Calculated properties

r2SCAN ΔSCF on r2SCAN+rVV10 geometries gives a surface Zn atom (bonded to 4 O; 1.2 Å below the adsorbate-free surface's top heavy atom; one of 4 alike) beside reacted SiH2Cl2 (split into ClH2Si (on O) and Cl (on Zn)) on hydroxylated wurtzite ZnO(0001), with 5.6 bridging OH per nm² (coverage 0.92 per nm²) (remark: its lab check passed, but had no case like this; the slab has an unscreened polarization field; the slab's own field lowers the top's lines by roughly 0.2 eV against the substrate's; its calibration, in a metal, may not carry over; other products may be lower) a Zn 2p3/2 core ionization energy (relative to the vacuum level of the surface with no adsorbate, calibrated using one experimental peak) of 1024.38 eV.